Calculated properties

LuOsB₂ in No. 62, Os-189 Moessbauer spectrometry by DFT (r2SCAN) => osmium isomer shift δ_IS (rel. to Ir-189 source) -0.07 mm/s, signed quadrupole coupling constant (QCC) of Os 12.06 mm/s, electric field gradient V_zz at Os 16.9 ×10²¹ V/m², η of the EFG at Os 0.68